Calculated properties

We ran r2SCAN+rVV10 on a ferroelectric Pca2_1 Hf₀.₅Zr₀.₅O₂(111) film sandwiched between Ru(0001) electrodes under short-circuit conditions (6 cation planes thick, ordered alloy, hcp Ru strained to fit the film, abrupt single-domain model, polarization counted from cubic fluorite, with 1/4 O added for each outermost cation at its top interface, polarized away from the top interface, at the interface that the polarization points away from) (remark: not checked against measurements) and found that its 2D density of Zr(film)···Ru(electrode) close contacts is 11.0 per nm², its minimum distance between Zr in the film and Ru in the electrode is 3.19 angstrom and its average Zr(film)–Ru(electrode) contact distance is 3.40 angstrom.